DFT results

compound & space group & system & functional & remark & result \\
\hline
Ru3SrKAs3 & P4/nmm & - & r2SCAN+rVV10 & - & magnetic moment per atom 0.0 μ_B/atom \\
SnInAu2Sc2 & P-4m2 & - & r²SCAN & - & magnetic moment per atom 0.0 μ_B/atom \\
V3Mg4CuO12 & I-42d & - & an optimally tuned hybrid (PBE-based) & - & tuned amount of Fock exchange in the short range 35.3 %; WF spread Ω for the orbital used to tune the hybrid 1.39 Å² \\
Al13WZr28C14 & P-6 & - & r²SCAN & the magnetic order is undecided & magnetic moment per atom 0.0 μ_B/atom \\
Ga2S3 & Cmc21 & - & r2SCAN+rVV10 & - & magnetic moment per atom 0.0 μ_B/atom \\
GaBeSiN3 & P21 & - & an optimally tuned hybrid (PBE-based) & - & tuned amount of Fock exchange in the short range 29.1 %; WF spread Ω for the orbital used to tune the hybrid 1.29 Å² \\
Hf15Mg16PbN32 & P-4m2 & (001) face & r²SCAN & may be polar & surface formation energy 1.3 J/m2 \\
AsTe3 & P-3 & - & r2SCAN+rVV10 & - & volume per atom 33 Å³/atom \\